Calculated properties

crystal; symmetry; case; theory; result; expt.
ZrNbCB; P4/mmm; -; MACE-MPA-0 (machine-learned potential); lowest zone-center optical phonon frequency (negative if imaginary) 160.4 cm-1; -
Hf2TiMnAl3; P6mm; uniaxial strain ∥ [11-20]: -1%; MACE-MPA-0 (machine-learned potential); lowest zone-center optical phonon frequency (negative if imaginary) 95.22 cm-1; -
β-Al2TiO5; Cmcm; uniaxial ε_[010] = +2.4%, ε⊥ = 0; r2SCAN meta-GGA; "lowest zone-center optical phonon frequency (negative if imaginary) 150.7 cm-1; average electronic part of the relative permittivity 3.867; polarization-averaged long-wavelength refractive index 1.966"; unstrained Al2TiO5 (Cmcm): refractive index = 2.06 (at 589 nm, greatest principal value)
AuCuAl2O4; P-6m2; at a pressure of 4 GPa; HSE06 hybrid DFT; lowest zone-center optical phonon frequency (negative if imaginary) 67.76 cm-1; -
SrPdSi; P63/mmc; -; PET-MAD-S 1.6 (machine-learned potential); lowest zone-center optical phonon frequency (negative if imaginary) 65.03 cm-1; -
VOsPt2; P4/mmm; -; DFT (PBEsol); lowest zone-center optical phonon frequency (negative if imaginary) 94.68 cm-1; -
Ag2InGaSeTe3; P1; at a pressure of 2 GPa; MACE-MPA-0 (machine-learned potential); lowest zone-center optical phonon frequency (negative if imaginary) 27.05 cm-1; -
IrAg2CuAl4; P3m1; uniaxial strain ∥ [11-20]: -0.8%; r2SCAN meta-GGA; lowest zone-center optical phonon frequency (negative if imaginary) 43.50 cm-1; -
Tl2BiOF5; I4mm; -; HSE06 hybrid DFT; lowest zone-center optical phonon frequency (negative if imaginary) -44.67 cm-1; -
HfPt5; Cmmm; -; r2SCAN meta-GGA; lowest zone-center optical phonon frequency (negative if imaginary) 90.93 cm-1; -
NbMoSiGe; Pmm2; -; DFT (PBEsol); lowest zone-center optical phonon frequency (negative if imaginary) 43.79 cm-1; -
Cd2Al2Se5; P-3m1; -; HSE06+D3; lowest zone-center optical phonon frequency (negative if imaginary) 31.31 cm-1; -
LaCo2SiGe; I4mm; -; PET-OMat-S (machine-learned potential); lowest zone-center optical phonon frequency (negative if imaginary) 134.6 cm-1; -
CaCu4In; F-43m; -; DFT (PBEsol); lowest zone-center optical phonon frequency (negative if imaginary) 107.3 cm-1; -
TaVMoRu; P4mm; (100)-plane biaxial strain: +1%; HSE06 hybrid DFT; lowest zone-center optical phonon frequency (negative if imaginary) 130.5 cm-1; -
Rb2MgI4; I4/mmm; -; PET-MAD-S 1.6 (machine-learned potential); lowest zone-center optical phonon frequency (negative if imaginary) 25.30 cm-1; -